Pt₄Ni₃Al₂ (C2/m), Co_Pt center (next to 4 Al, 4 Ni and 4 Pt), substituted fraction x = 1/16 by r²SCAN → spin polarization P close to the Fermi level -39.92 %, total spin moment per cell 9.033 μ_B, highest spin magnetic moment among all atomic sites 1.798 μ_B
cupric oxide (P4₂/mmc), Mn_Cu center, substituted fraction x = 1/16 by r²SCAN+rVV10 → spin polarization P close to the Fermi level 11.75 %, total spin moment per cell 3.106 μ_B, highest spin magnetic moment among all atomic sites 3.236 μ_B
Zr₃VIn₂C₂ (P3m1), B_C center (next to 3 V and 3 Zr), substituted fraction x = 1/8 by HISS → spin polarization P close to the Fermi level -6.40 %, highest spin magnetic moment among all atomic sites 1.567 μ_B
VRu₄Ge₃(100) slab (I4/mmm), 8.4 Å thick by HSE (remark: doubtful) → spin polarization P close to the Fermi level 1.20 %